Computed values

compound & space group & case & functional & remark & result \\
\hline
gas-phase ion-pair formation e⁻ + SiF(NHMe) → Si(NHMe)⁺ + F⁻ + e⁻ & - & - & CCSD(T)//ωB97X-D3(BJ) & not checked against measurements & reaction threshold energy from thermochemistry at 0 K 9.60 eV \\
amorphous HfO2 surface with an OH density of 6.7 nm⁻² & - & MoCl5 adsorbed on a full inhibitor layer of acetylacetone (enol) (bound by Hacac + OH* → C5H7O2* + H2O; 3.3 per nm²), less one molecule per cell,, 1.19 nm² periodic slab, gas held at 10 Pa & transition-state theory on HSE06-D3(BJ)//r2SCAN+rVV10 & not checked against measurements; its electronic state is in doubt; one patch of a glass that a learned potential made; with estimated vibrations & log10 of the equilibrium fractional coverage by the intact molecule at 400 °C, ignoring reactions -7.9 \\
methylated amorphous SiO2 (a model of SiOCH), with 2.8 Si-CH3 and 1.4 OH per nm² & - & reaction HCOOH → O2CH* + H* (by O-H scission, opening one of the surface's Si-O bonds), 1.45 nm² cell & HSE06-D3(BJ)//r2SCAN+rVV10 & r2SCAN+rVV10 missed its lab check on barriers; one patch of a glass that a learned potential made; the slab may have a lower form & reaction barrier from the adsorbed state 1.74 eV; transition-state energy relative to the separated reactants 0.97 eV \\
beta-Si3N4 & - & Au at an interstitial site, spin state with total moment 1 μB for defect charge -2 and 0 μB for defect charge -3 & r²SCAN & one charge is never the lowest (negative U); such energies were too low in their lab check & E_abs for electron photoemission to the conduction band from q = -3 (vertical) 1.57 eV; vertical transition energy for radiative hole capture, initial charge state -3 3.42 eV \\
H/Si(110) (1 ML, one H on each top Si) & - & O atom (in Cl2HMoO2; bonded to Mo) of reacted MoO2Cl2 (turned into Cl2HMoO2 (with H from the slab, on Si)), surface coverage 0.80 nm⁻² & r2SCAN ΔSCF on r2SCAN+rVV10 geometries & its lab check passed, but had no case like this; other products may be lower; less sure, as electrons probably drifted into a level that the hole pulls down & O 1s core-level binding energy (CLBE, from the surface's pre-adsorption vacuum level, aligned to one measured peak) 535.86 eV \\
surface decomposition of CH3NCH* to CH2NCH* + H* on the Si termination of CoSi2(111) & - & - & harmonic transition-state theory on optB88-vdW//rev-vdW-DF2 & the same calculation in rev-vdW-DF2 missed its lab check on barriers & log10 k_fwd (s⁻¹) at 200 °C -0.5; log10 k_fwd (s⁻¹) at 300 °C 1.7; log10 k_fwd (s⁻¹) at 400 °C 3.3; log₁₀(k_−1/s⁻¹), reverse step, per site with θ = 1 for each reacting adsorbate, T = 300 °C 8.0 \\
4H-SiC & - & Ta at an interstitial site, spin state with total moment 0 μB for defect charge +3 and 1 μB for defect charge +2 & r²SCAN & such energies were too low in their lab check & photon energy of vertical emission on electron capture at charge +3, if radiative 1.52 eV; E_abs for electron photoemission to the conduction band from q = +2 (vertical) 2.33 eV; vertical transition energy for radiative hole capture, initial charge state +2 0.28 eV; vertical absorption energy for exciting a valence band electron to the defect at charge +3 1.09 eV \\
Mo & Im-3m & in uniaxial strain normal to (111), lateral lattice held & r²SCAN & - & stored elastic energy at 1.2% elongation 2.7 meV/atom; stored elastic energy at 3% elongation 16.4 meV/atom; stored elastic energy at 6% elongation 61.6 meV/atom; stored elastic energy at 9% elongation 129.2 meV/atom; stored elastic energy at 12% elongation 214.0 meV/atom \\